First-principles data

According to TASK, O vacancy with added S near the amorphous HfO2/amorphous In2O3 interface (0.6 Å from interface 1 on the amorphous In2O3 side) (remark: one site in one model; a metastable level in HSE06; the glass itself may hold the carrier; the passivant doesn't stay bonded at the defect; includes a wider rearrangement of the stack; the same calculation in HSE06 missed its lab check) has an E(+4/+3) − EV, with EV of amorphous In2O3 of 1.97 eV.